According to r2SCAN, the (10-12) facet of ordered Zr0.5Ti0.5B2 (space group No. 191) has a work function φ of 4.3 eV.

According to PBEsol, the (107) facet of Rb2In2Sb2I (space group No. 139) has a work function φ of 3.5 eV.

According to r2SCAN+rVV10, the (100) facet of CsLaCuTe3 (space group No. 63) has a work function φ of 4.3 eV.

At the r2SCAN level, the (102) facet of BaNi2Ge2 (space group No. 139) (no spin) shows a work function φ of 3.8 eV.